{"formula": "freestanding (100)-oriented ZrO2 thin film 6 cation layers thick, cut from the ferroelectric orthorhombic Pca2_1 phase", "case": "polar axis c, 1×2 cell, bare, doped with 1 Ca for Zr and 1 O vacancy per 51 Å² cell, dopants in the outermost cation layer", "xc": "one-shot HSE06 on r²SCAN+rVV10 orbitals and geometries", "remark": "the same calculation in r2SCAN+rVV10 missed its lab check; the doped film is only metastable; the doped film is only metastable with the dopants in the middle; includes a rearrangement of a face with the dopants in the middle", "E_seg of Ca from mid-film, negative = favorable [eV per Ca]": -1.143}
{"formula": "freestanding (001)-oriented Hf0.5Zr0.5O2 thin film 6 cation layers thick, cut from the ferroelectric orthorhombic Pca2_1 phase", "case": "polar axis c, Hf and Zr in alternate planes, 1×2 cell, with 2 × (OH⁻ added on the positive face and H⁺ added on the negative face), doped with 1 Ca for Hf and 1 O vacancy per 53 Å² cell, dopants in the outermost cation layer at the polarization's negative face", "xc": "r²SCAN+rVV10", "remark": "this method missed its lab check; includes a rearrangement of a face with the dopants in the middle", "E_seg of Ca from mid-film, negative = favorable [eV per Ca]": -1.118}